DFT results

HISS predicts that a complex of the gallium vacancy and gallium-site iron in wurtzite GaN (net spin 6 μB at charge -2 and 5 μB at charge -3, in a metastable form at charge -3) (remark: the spin is unsure; such values missed their lab check) has a relaxation energy (charge -2, from the geometry of charge -3) of 0.70 eV, a Huang Rhys factor (charge -2, from the geometry of charge -3) of 16, an effective phonon energy (charge -2, along the -2/-3 configuration coordinate) of 39 meV, a relaxation energy (charge -3, from the geometry of charge -2) of 0.74 eV, a Huang Rhys factor (charge -3, from the geometry of charge -2) of 16 and an effective phonon energy (charge -3, along the -2/-3 configuration coordinate) of 43 meV.
r²SCAN gives oxygen-site nitrogen in anatase (O2Ti) (net spin 2 μB at charge +3 and 1 μB at charge +2, in a metastable form at charge +3) (remark: one charge is never the lowest (negative U); a lower electronic state was found; from an extrapolated curve; such values missed their lab check) a relaxation energy (charge +3, from the geometry of charge +2) of 1.23 eV.
HSE06 gives zinc-site iridium in zincite (OZn) (net spin 0 μB at charge +3 and 1 μB at charge +2) (remark: such values missed their lab check) a relaxation energy (charge +3, from the geometry of charge +2) of 1.07 eV, a Huang Rhys factor (charge +3, from the geometry of charge +2) of 36, an effective phonon energy (charge +3, along the +3/+2 configuration coordinate) of 26 meV, a relaxation energy (charge +2, from the geometry of charge +3) of 1.21 eV, a Huang Rhys factor (charge +2, from the geometry of charge +3) of 39 and an effective phonon energy (charge +2, along the +3/+2 configuration coordinate) of 28 meV.
r2SCAN with HSE06 band edges + a polaron self-interaction correction gives silicon-site boron in α-quartz O2Si (remark: this method missed its lab check on levels) a relaxation energy (electron capture at charge 0) of 2.43 eV, a mean phonon energy (electron capture at charge 0) of 67 meV, a lower bound on the Huang Rhys factor (electron capture at charge 0) of 36.3 and a classical barrier to nonradiative capture (electron capture at charge 0) of 0.52 eV.
r²SCAN gives oxygen-site nitrogen in theta-Al2O3 (on the O site with 3 Al neighbours at a mean 1.83 Å, net spin 0 μB at charge +3 and 1 μB at charge +2) (remark: it has rearranged away from the named sites; the same atoms are lower as another defect; one charge would lose its carrier to a band; such values missed their lab check) a relaxation energy (charge +2, from the geometry of charge +3) of 5.05 eV.
HSE06 gives a complex of the oxygen vacancy and oxygen-site carbon in monoclinic HfO2 (#14) (on the O site with 4 Hf neighbours at a mean 2.20 Å and the O site with 3 Hf neighbours at a mean 2.08 Å, net spin 0 μB at charge 0 and 1 μB at charge -1) (remark: such values missed their lab check) a relaxation energy (charge 0, from the geometry of charge -1) of 1.08 eV, a Huang Rhys factor (charge 0, from the geometry of charge -1) of 36, an effective phonon energy (charge 0, along the 0/-1 configuration coordinate) of 25 meV, a relaxation energy (charge -1, from the geometry of charge 0) of 1.02 eV, a Huang Rhys factor (charge -1, from the geometry of charge 0) of 34 and an effective phonon energy (charge -1, along the 0/-1 configuration coordinate) of 24 meV.
DD-r2SCAN predicts that oxygen-site carbon in HfO4Zr (#7) (on the O site with 2 Hf + 2 Zr neighbours at a mean 2.19 Å, and after taking an electron on the O site with 2 Hf + 2 Zr neighbours at a mean 2.19 Å, net spin 0 μB at charge +4 and 1 μB at charge +3, in a metastable form at charge +3) (remark: it has rearranged away from the named sites; such values missed their lab check) has a relaxation energy (charge +4, from the geometry of charge +3) of 1.35 eV, a Huang Rhys factor (charge +4, from the geometry of charge +3) of 51, an effective phonon energy (charge +4, along the +4/+3 configuration coordinate) of 23 meV and an effective phonon energy (charge +3, along the +4/+3 configuration coordinate) of 22 meV.
DD-r2SCAN predicts that P on Si's site next to a vacancy of Si in zinc-blende SiGe (F-43m) (an ordered alloy, net spin 0 μB at charge +1 and 1 μB at charge 0) (remark: the same atoms are lower as another defect; the spin is unsure; a lower electronic state was found; such values missed their lab check) has a relaxation energy (charge +1, from the geometry of charge 0) of 0.13 eV, a Huang Rhys factor (charge +1, from the geometry of charge 0) of 14, an effective phonon energy (charge +1, along the +1/0 configuration coordinate) of 10 meV, a relaxation energy (charge 0, from the geometry of charge +1) of 0.13 eV, a Huang Rhys factor (charge 0, from the geometry of charge +1) of 14 and an effective phonon energy (charge 0, along the +1/0 configuration coordinate) of 9 meV.
HISS gives magnesium-site copper in cubic MgO (#225) (net spin 2 μB at charge +1 and 1 μB at charge 0) (remark: such values missed their lab check) a relaxation energy (charge +1, from the geometry of charge 0) of 1.22 eV, a Huang Rhys factor (charge +1, from the geometry of charge 0) of 18, an effective phonon energy (charge +1, along the +1/0 configuration coordinate) of 62 meV, a relaxation energy (charge 0, from the geometry of charge +1) of 1.36 eV, a Huang Rhys factor (charge 0, from the geometry of charge +1) of 19 and an effective phonon energy (charge 0, along the +1/0 configuration coordinate) of 66 meV.
r²SCAN predicts that rhodium at an interstitial site in cubic AsGa (net spin 2 μB at charge +1 and 1 μB at charge 0) (remark: such values missed their lab check) has a relaxation energy (charge +1, from the geometry of charge 0) of 0.22 eV, a Huang Rhys factor (charge +1, from the geometry of charge 0) of 20, an effective phonon energy (charge +1, along the +1/0 configuration coordinate) of 10 meV, a relaxation energy (charge 0, from the geometry of charge +1) of 0.13 eV, a Huang Rhys factor (charge 0, from the geometry of charge +1) of 13 and an effective phonon energy (charge 0, along the +1/0 configuration coordinate) of 9 meV.
HSE06 gives hydrogen at an interstitial site in tetragonal O4SiZr (#141) (net spin 0 μB at charge +1 and 1 μB at charge 0) (remark: one charge is never the lowest (negative U); such values missed their lab check) a relaxation energy (charge +1, from the geometry of charge 0) of 0.90 eV, a Huang Rhys factor (charge +1, from the geometry of charge 0) of 15, an effective phonon energy (charge +1, along the +1/0 configuration coordinate) of 53 meV, an effective phonon energy (charge 0, along the +1/0 configuration coordinate) of 50 meV and an emission width at 0 K (hole capture at charge 0) of 0.58 eV.
r2SCAN with HSE06 band edges gives substitutional rhodium in Ge-I (remark: an unsure finite-size correction; unreliable, as a larger cell changes the relaxation energy greatly; this method missed its lab check on levels) a relaxation energy (hole capture at charge -1) of 0.24 eV.
r²SCAN predicts that oxygen-site nitrogen in hexagonal La2O3 (#164) (net spin 0 μB at charge +7 and 1 μB at charge +6, in a metastable form at charge +7) (remark: it has rearranged away from the named sites; one charge is never the lowest (negative U); an unsure charge correction; one charge would lose its carrier to a band; from an extrapolated curve; such values missed their lab check) has a relaxation energy (charge +7, from the geometry of charge +6) of 1.02 eV and a Huang Rhys factor (charge +7, from the geometry of charge +6) of 30.
HSE06 gives silicon-site rhodium in 3C-CSi (#216) (net spin 1 μB at charge 0 and 2 μB at charge -1) (remark: such values missed their lab check) a relaxation energy (charge 0, from the geometry of charge -1) of 0.29 eV, a Huang Rhys factor (charge 0, from the geometry of charge -1) of 4.2, an effective phonon energy (charge 0, along the 0/-1 configuration coordinate) of 59 meV, a relaxation energy (charge -1, from the geometry of charge 0) of 0.29 eV, a Huang Rhys factor (charge -1, from the geometry of charge 0) of 4.2 and an effective phonon energy (charge -1, along the 0/-1 configuration coordinate) of 60 meV.
DD-r2SCAN predicts that a complex of the nitrogen vacancy and nitrogen-site carbon in β-N4Si3 (on the N site with 3 Si neighbours at a mean 1.73 Å and the N site with 3 Si neighbours at a mean 1.74 Å, net spin 0 μB at charge 0 and 1 μB at charge -1) (remark: such values missed their lab check) has a relaxation energy (charge 0, from the geometry of charge -1) of 1.22 eV and a relaxation energy (charge -1, from the geometry of charge 0) of 1.67 eV.
DD-r2SCAN gives Co on Y's site in cubic Y2O3 (Ia-3) (on the Y site with 6 O neighbours at a mean 2.28 Å, net spin 3 μB at charge -1 and 2 μB at charge -2, in a metastable form at charge -1) (remark: a lower electronic state was found; such values missed their lab check) a relaxation energy (charge -1, from the geometry of charge -2) of 1.64 eV and a relaxation energy (charge -2, from the geometry of charge -1) of 1.60 eV.
DD-r2SCAN predicts that Si on Ga's site next to Zn on Ga's site in InGaZnO4 (P2/m) (with its cations ordered, net spin 1 μB at charge +1 and 0 μB at charge 0) (remark: such values missed their lab check) has a relaxation energy (charge +1, from the geometry of charge 0) of 0.88 eV, a Huang Rhys factor (charge +1, from the geometry of charge 0) of 27, an effective phonon energy (charge +1, along the +1/0 configuration coordinate) of 26 meV, a relaxation energy (charge 0, from the geometry of charge +1) of 1.30 eV, a Huang Rhys factor (charge 0, from the geometry of charge +1) of 37 and an effective phonon energy (charge 0, along the +1/0 configuration coordinate) of 31 meV.
HISS gives hafnium-site cobalt in hafnon (HfO4Si) (net spin 5 μB at charge 0 and 4 μB at charge -1) (remark: such values missed their lab check) a relaxation energy (charge 0, from the geometry of charge -1) of 1.19 eV, a Huang Rhys factor (charge 0, from the geometry of charge -1) of 31, an effective phonon energy (charge 0, along the 0/-1 configuration coordinate) of 32 meV, a relaxation energy (charge -1, from the geometry of charge 0) of 1.51 eV, a Huang Rhys factor (charge -1, from the geometry of charge 0) of 37 and an effective phonon energy (charge -1, along the 0/-1 configuration coordinate) of 36 meV.
HISS predicts that aluminum-site rhenium in wurtzite AlN (net spin 1 μB at charge +3 and 2 μB at charge +2) (remark: such values missed their lab check) has a relaxation energy (charge +3, from the geometry of charge +2) of 0.83 eV, a Huang Rhys factor (charge +3, from the geometry of charge +2) of 13, an effective phonon energy (charge +3, along the +3/+2 configuration coordinate) of 57 meV, a relaxation energy (charge +2, from the geometry of charge +3) of 0.85 eV, a Huang Rhys factor (charge +2, from the geometry of charge +3) of 13 and an effective phonon energy (charge +2, along the +3/+2 configuration coordinate) of 56 meV.
DD-r2SCAN gives a selenium antisite on the zinc site in zincblende SeZn (net spin 0 μB at charge 0 and 1 μB at charge -1) (remark: a lower electronic state was found; such values missed their lab check) a relaxation energy (charge 0, from the geometry of charge -1) of 1.02 eV and a relaxation energy (charge -1, from the geometry of charge 0) of 1.09 eV.
HISS predicts that tin-site manganese in rutile O2Sn (#136) (net spin 3 μB at charge 0 and 4 μB at charge -1) (remark: such values missed their lab check) has a relaxation energy (charge 0, from the geometry of charge -1) of 1.19 eV, a Huang Rhys factor (charge 0, from the geometry of charge -1) of 21, an effective phonon energy (charge 0, along the 0/-1 configuration coordinate) of 52 meV, a relaxation energy (charge -1, from the geometry of charge 0) of 1.28 eV, a Huang Rhys factor (charge -1, from the geometry of charge 0) of 24 and an effective phonon energy (charge -1, along the 0/-1 configuration coordinate) of 48 meV.